Computed values

Compound, Space group, Functional, Result
RbB6, "Pm-3m, #221", r2SCAN, Drude plasma energy ħΩ_p 4.34 eV; Fermi-surface rms average of v_F 6.80 ×10⁵ m/s; figure of merit ρ_0λ 18.1 ×10⁻¹⁶ Ω m²
Mg3Ag12Ga, "P4/mmm, #123", r2SCAN, "Drude plasma energy ħΩ_p 7.56 eV; Fermi-surface rms average of v_F 11.6 ×10⁵ m/s; figure of merit ρ_0λ 10.4 ×10⁻¹⁶ Ω m²; ħω_p,min 7.30 eV; maximum Drude plasma frequency 7.68 eV; ρλ product along the best axis 10.0 ×10⁻¹⁶ Ω m²"
Rb2LiNiCl6, "P-3m1, #164", r²SCAN+U+rVV10, "Drude plasma energy ħΩ_p 1.04 eV; Fermi-surface rms average of v_F 2.09 ×10⁵ m/s; figure of merit ρ_0λ 97.0 ×10⁻¹⁶ Ω m²; ħω_p,min 0.15 eV; maximum Drude plasma frequency 1.27 eV; ρλ product along the best axis 65.2 ×10⁻¹⁶ Ω m²"
LaRuIrP2, "P4/nmm, #129", r2SCAN, "Drude plasma energy ħΩ_p 3.69 eV; Fermi-surface rms average of v_F 5.52 ×10⁵ m/s; figure of merit ρ_0λ 20.7 ×10⁻¹⁶ Ω m²; ħω_p,min 2.17 eV; maximum Drude plasma frequency 4.25 eV; ρλ product along the best axis 15.7 ×10⁻¹⁶ Ω m²"
Ag2ZnAl, Pmm2, r2SCAN, "Drude plasma energy ħΩ_p 7.69 eV; Fermi-surface rms average of v_F 11.8 ×10⁵ m/s; figure of merit ρ_0λ 10.2 ×10⁻¹⁶ Ω m²; ħω_p,min 7.19 eV; maximum Drude plasma frequency 8.34 eV; ρλ product along the best axis 8.87 ×10⁻¹⁶ Ω m²"
NiPt2, Cmcm, r2SCAN, "Drude plasma energy ħΩ_p 5.15 eV; Fermi-surface rms average of v_F 3.80 ×10⁵ m/s; figure of merit ρ_0λ 8.16 ×10⁻¹⁶ Ω m²; ħω_p,min 4.37 eV; maximum Drude plasma frequency 5.61 eV; ρλ product along the best axis 6.96 ×10⁻¹⁶ Ω m²"
Mg3AuN, "Pm-3m, #221", r2SCAN, Drude plasma energy ħΩ_p 5.13 eV; Fermi-surface rms average of v_F 7.74 ×10⁵ m/s; figure of merit ρ_0λ 15.4 ×10⁻¹⁶ Ω m²
Nb3C2, R-3c, r2SCAN, "Drude plasma energy ħΩ_p 3.91 eV; Fermi-surface rms average of v_F 3.65 ×10⁵ m/s; figure of merit ρ_0λ 12.7 ×10⁻¹⁶ Ω m²; ħω_p,min 3.17 eV; maximum Drude plasma frequency 5.08 eV; ρλ product along the best axis 7.77 ×10⁻¹⁶ Ω m²"